First-principles data

PtAg₅ (Cmmm, no. 65) / hybrid DFT (HSE06) (remark: without LO-TO splitting) / top zone-centre optical mode: 166 cm⁻¹
wurtzite MgTe (P63mc), +1.5% biaxial strain in the (0001) plane / WC / elastic strain energy: 2.444 meV atom⁻¹ / average of the two in-plane principal stresses (tension taken as positive): 0.837 GPa
NiCu₄ (I4/m, no. 87), +2.4% biaxial strain parallel to (001) / PET-OMAD-S (machine-learned potential) (remark: without LO-TO splitting) / top zone-centre optical mode: 235 cm⁻¹
KNaGe₂H₆ (Pm, no. 6) / DFT (r2SCAN) / mean high-frequency relative permittivity: 3.666 / long-wavelength refractive index n_∞ averaged over polarisation directions: 1.915
B₄P₂AsSb (Pmm2, no. 25), 5 GPa / DD-r²SCANH / calculated E_g^dir: 1.422 eV
Fr2CuCl5 (P4/mmm) / DFT (PBEsol) / DOS near E_F (about ±0.2 eV): 0.503 states/eV per atom / DOS spin polarization near E_F: 46.87 % / G_H: 6.68 GPa / VRH-averaged elastic modulus E: 16.95 GPa / elastic modulus C11: 19.52 GPa / elastic modulus C12: 3.43 GPa
MgSnO₂ (I4mm, no. 107), under biaxial strain of +1% in the (100) plane, other dimensions fixed / rVV10 / min. optical phonon freq. at Γ (imag. as negative): 196.2 cm⁻¹
HfW2O8 (P-3m1), -1.6% biaxial strain in the (0001) plane / mBEEF / calculated bandgap: 4.05 eV
Ga₂AlNP₂ (Imm2, no. 44), under biaxial strain of -3% in the (001) plane, other dimensions fixed / hybrid DFT (HSE06) / calculated bandgap: 1.05 eV
BaAu₂In₂ (I4/mmm, no. 139) / PET-OMAD-S (machine-learned potential) / heat of formation: -0.54 eV per atom
TlPN2 (Fd-3m) / hybrid DFT (HSE06) / calculated E_g^dir: 1.996 eV
VMnGa (I4mm, no. 107), +0.75% uniaxial deformation along [001] / PET-OMat-S (machine-learned potential) / min. optical phonon freq. at Γ (imag. as negative): 181.3 cm⁻¹
Pt₅Sn₂ (P4/mmm, no. 123) / DFT (PBEsol) / compression modulus: 199 GPa
LaNiPtGa (R3m, no. 160) / SevenNet-0 (machine-learned potential) / volume per atom: 20.0 A^3/atom
BeCu₂GeS₄ (I4̄2m, no. 121) / DFT (PBEsol) / mass density: 4.152 g/cm^3 / mean NN distance: 2.175 angstrom / cell parameter a: 5.053 angstrom / c: 10.56 angstrom / ⟨d_NN⟩ (Ge site, 4-fold coordination): 2.266 angstrom
ZrNb₃C₄ (Pm3̄m, no. 221) / OFR2 / volume per atom: 11.6 A^3/atom